{"formula": "KTP-type KSnO5As", "xc": "r2SCAN shifted to the HSE06 gap", "E_onset (direct absorption, α = 1/μm) [eV]": 4.94, "calculated absorption onset relative to the band gap [eV]": 0.67, "E_onset (direct absorption, α = 10/μm) [eV]": 5.85, "α at 589 nm (direct transitions only) [per μm]": 0.00, "theoretical maximum power conversion efficiency of a 0.5 μm thick solar cell from direct absorption [%]": 0.0}
{"formula": "N2H8S5", "sg": "P2_1/c, No. 14", "xc": "r2SCAN+rVV10 shifted to the HSE06 gap", "E_onset (direct absorption, α = 1/μm) [eV]": 3.29, "calculated absorption onset relative to the band gap [eV]": 0.13, "E_onset (direct absorption, α = 10/μm) [eV]": 3.45, "α at 589 nm (direct transitions only) [per μm]": 0.00, "theoretical maximum power conversion efficiency of a 0.5 μm thick solar cell from direct absorption [%]": 2.3}
{"formula": "InCs4Br5", "sg": "I4, No. 79", "xc": "r2SCAN+rVV10 shifted to the HSE06 gap", "E_onset (direct absorption, α = 1/μm) [eV]": 4.05, "calculated absorption onset relative to the band gap [eV]": 0.04, "E_onset (direct absorption, α = 10/μm) [eV]": 4.05, "α at 589 nm (direct transitions only) [per μm]": 0.00, "theoretical maximum power conversion efficiency of a 0.5 μm thick solar cell from direct absorption [%]": 0.0}
{"formula": "HoNd2Li3S6", "sg": "C2/m, No. 12", "xc": "r2SCAN shifted to the HSE06 gap", "remark": "4f levels left out", "E_onset (direct absorption, α = 1/μm) [eV]": 3.59, "calculated absorption onset relative to the band gap [eV]": 0.88, "E_onset (direct absorption, α = 10/μm) [eV]": 3.69, "α at 589 nm (direct transitions only) [per μm]": 0.00, "theoretical maximum power conversion efficiency of a 0.5 μm thick solar cell from direct absorption [%]": 0.8}
{"formula": "AgMg2GaS4", "sg": "I-42m", "xc": "r2SCAN shifted to the HSE06 gap", "E_onset (direct absorption, α = 1/μm) [eV]": 3.41, "calculated absorption onset relative to the band gap [eV]": 0.14, "E_onset (direct absorption, α = 10/μm) [eV]": 4.27, "α at 589 nm (direct transitions only) [per μm]": 0.00, "theoretical maximum power conversion efficiency of a 0.5 μm thick solar cell from direct absorption [%]": 1.7}
{"formula": "NaO3", "sg": "Imm2", "xc": "r2SCAN shifted to the HSE06 gap", "E_onset (direct absorption, α = 1/μm) [eV]": 3.46, "calculated absorption onset relative to the band gap [eV]": 0.13, "E_onset (direct absorption, α = 10/μm) [eV]": 3.46, "α at 589 nm (direct transitions only) [per μm]": 0.00, "theoretical maximum power conversion efficiency of a 0.5 μm thick solar cell from direct absorption [%]": 0.7}
{"formula": "PbLiKCl4", "sg": "P2_1/m, No. 11", "xc": "r2SCAN shifted to the HSE06 gap with spin–orbit coupling", "E_onset (direct absorption, α = 1/μm) [eV]": 4.35, "calculated absorption onset relative to the band gap [eV]": 0.05, "E_onset (direct absorption, α = 10/μm) [eV]": 4.40, "α at 589 nm (direct transitions only) [per μm]": 0.00, "theoretical maximum power conversion efficiency of a 0.5 μm thick solar cell from direct absorption [%]": 0.0}
{"formula": "MnNb3P6O24", "sg": "P1, No. 1", "xc": "r2SCAN+U shifted to the HSE06 gap", "E_onset (direct absorption, α = 1/μm) [eV]": 3.09, "calculated absorption onset relative to the band gap [eV]": 0.10, "E_onset (direct absorption, α = 10/μm) [eV]": 5.21, "α at 589 nm (direct transitions only) [per μm]": 0.00, "theoretical maximum power conversion efficiency of a 0.5 μm thick solar cell from direct absorption [%]": 0.7}
{"formula": "C8H20N2O2S", "sg": "C2/c, No. 15", "xc": "r2SCAN+rVV10 shifted to the HSE06 gap", "E_onset (direct absorption, α = 1/μm) [eV]": 7.60, "calculated absorption onset relative to the band gap [eV]": 0.68, "E_onset (direct absorption, α = 10/μm) [eV]": 8.61, "α at 589 nm (direct transitions only) [per μm]": 0.00, "theoretical maximum power conversion efficiency of a 0.5 μm thick solar cell from direct absorption [%]": 0.0}
{"formula": "Ruddlesden–Popper In2La2BaO7", "xc": "r2SCAN shifted to the HSE06 gap", "E_onset (direct absorption, α = 1/μm) [eV]": 4.61, "calculated absorption onset relative to the band gap [eV]": 0.53, "E_onset (direct absorption, α = 10/μm) [eV]": 5.18, "α at 589 nm (direct transitions only) [per μm]": 0.00, "theoretical maximum power conversion efficiency of a 0.5 μm thick solar cell from direct absorption [%]": 0.0}
{"formula": "TiLi2Na2S4", "sg": "I-42m, No. 121", "xc": "r2SCAN shifted to the HSE06 gap", "E_onset (direct absorption, α = 1/μm) [eV]": 3.96, "calculated absorption onset relative to the band gap [eV]": 0.22, "E_onset (direct absorption, α = 10/μm) [eV]": 4.07, "α at 589 nm (direct transitions only) [per μm]": 0.00, "theoretical maximum power conversion efficiency of a 0.5 μm thick solar cell from direct absorption [%]": 0.0}
{"formula": "SnMg2I6", "sg": "C2/m, No. 12", "xc": "r2SCAN+rVV10 shifted to the HSE06 gap", "E_onset (direct absorption, α = 1/μm) [eV]": 3.20, "calculated absorption onset relative to the band gap [eV]": 0.13, "E_onset (direct absorption, α = 10/μm) [eV]": 3.36, "α at 589 nm (direct transitions only) [per μm]": 0.00, "theoretical maximum power conversion efficiency of a 0.5 μm thick solar cell from direct absorption [%]": 2.7}
{"formula": "LaRhB2O6", "sg": "R-3, No. 148", "xc": "r2SCAN shifted to the HSE06 gap", "E_onset (direct absorption, α = 1/μm) [eV]": 4.04, "calculated absorption onset relative to the band gap [eV]": 0.24, "E_onset (direct absorption, α = 10/μm) [eV]": 4.31, "α at 589 nm (direct transitions only) [per μm]": 0.00, "theoretical maximum power conversion efficiency of a 0.5 μm thick solar cell from direct absorption [%]": 0.0}
{"formula": "Na3LiMn2O6", "sg": "C2/m", "xc": "r2SCAN+U shifted to the HSE06 gap", "E_onset (direct absorption, α = 1/μm) [eV]": 3.79, "calculated absorption onset relative to the band gap [eV]": 0.09, "E_onset (direct absorption, α = 10/μm) [eV]": 3.95, "α at 589 nm (direct transitions only) [per μm]": 0.00, "theoretical maximum power conversion efficiency of a 0.5 μm thick solar cell from direct absorption [%]": 0.3}
{"formula": "PdCs3F5", "sg": "P4/mbm, No. 127", "xc": "r2SCAN shifted to the HSE06 gap", "E_onset (direct absorption, α = 1/μm) [eV]": 4.75, "calculated absorption onset relative to the band gap [eV]": 0.04, "E_onset (direct absorption, α = 10/μm) [eV]": 7.20, "α at 589 nm (direct transitions only) [per μm]": 0.00, "theoretical maximum power conversion efficiency of a 0.5 μm thick solar cell from direct absorption [%]": 0.0}
{"formula": "US2O9", "sg": "P-1, No. 2", "xc": "r2SCAN shifted to the HSE06 gap with spin–orbit coupling", "E_onset (direct absorption, α = 1/μm) [eV]": 4.32, "calculated absorption onset relative to the band gap [eV]": 0.09, "E_onset (direct absorption, α = 10/μm) [eV]": 5.25, "α at 589 nm (direct transitions only) [per μm]": 0.00, "theoretical maximum power conversion efficiency of a 0.5 μm thick solar cell from direct absorption [%]": 0.0}